At the r²SCAN+D3(BJ) level, Te2Se in P63mc (at 6 GPa) shows a change in volume of -12.50 %. According to r²SCAN, Zn3Cd4S5Te2 in R3m (at 4.5 GPa) has a change in volume of -6.729 %. According to r²SCAN, Be2SSe in I-42d (at 8 GPa) has a change in volume of -7.532 %. At the r²SCAN+D3(BJ) level, PtSnTiS6 in R3 (at 4 GPa) shows a change in volume of -8.860 %. At the r²SCAN+D3(BJ) level, 1T-PdSe2 in P-3m1 (at 1 GPa) shows a change in volume of -1.590 %. According to GGA-PBEsol, Ga in Cmcm (at 12 GPa) has a change in volume of -13.25 %. At the r²SCAN level, GaPtCa2O6 in R-3 (at 12 GPa) shows a change in volume of -5.780 %. At the r²SCAN+D3(BJ) level, SiF4 in I-43m (at 8 GPa) (remark: doubtful) shows a change in volume of -23.87 %.